Simulation summary

r²SCAN+U+rVV10 gives Br12 Cu5 Rh1 [C2/m] a Cu 3d projected DOS at the Fermi level (states/eV per Cu atom) of 0.36, a Rh 4d projected DOS at the Fermi level (states/eV per Rh atom) of 0.10 and a Br 4p projected DOS at the Fermi level (states/eV per Br atom) of 0.14. DFT (r2SCAN) gives B2 Fe5 Ge1 Nb2 [P4/mbm] a number of 4p electrons per germanium atom in filled states of 3.0, a mean energy of the filled germanium 4p states measured from the Fermi level of -4.39 eV, a number of 2p electrons per boron atom in filled states of 2.7 and a mean energy of the filled boron 2p states measured from the Fermi level of -4.21 eV.